Calculated properties

- chalcopyrite MgSiP2 (I-42d, tetragonal): r2SCAN+rVV10 E_form -0.5 eV per atom
- CaSi5P5F2 (R3m, rhombohedral): r2SCAN+rVV10 E_form -1.1 eV per atom
- VO(OH)2 (C2/c, monoclinic): r2SCAN+rVV10 E_form -1.9 eV per atom
- LaMnN2 (C2, monoclinic): r²SCAN E_form -1.1 eV per atom
- Rb2HgCl2F2 (I4/mmm): r²SCAN E_form -2.1 eV per atom
- As4Te3 (R-3m, rhombohedral): r2SCAN+rVV10 E_form 0.1 eV per atom
- Ba4Hg5O8I2 (C2/m, monoclinic): r²SCAN E_form -1.5 eV per atom
- La2CuFeO6 (P21/c, monoclinic): r2SCAN+U E_form -2.6 eV per atom
- Li5ReO6 (C2/m, monoclinic): r²SCAN E_form -2.1 eV per atom
- CsC2N3 (R3, rhombohedral), without spin polarization: r²SCAN E_form -0.2 eV per atom
- AgPdF3 (I4/mcm): r²SCAN E_form -1.3 eV per atom
- Rb2Ba3O3F2 (I4/mmm, tetragonal): r²SCAN E_form -2.8 eV per atom
- CrN (P63/mmc, hexagonal), without spin polarization: GGA-PBE E_form -0.5 eV per atom; vs observed: CrN (rock salt (B1), Fm-3m): formation enthalpy = -28.2 kcal/mol (298 K)
- MgMn2P2 (P4mm, tetragonal): r2SCAN+rVV10 E_form -0.6 eV per atom
- MnVO4 (Imma, orthorhombic): r²SCAN E_form -2.3 eV per atom
- inverse trirutile Cr2WO6 (P42/mnm, tetragonal): r2SCAN+U E_form -2.3 eV per atom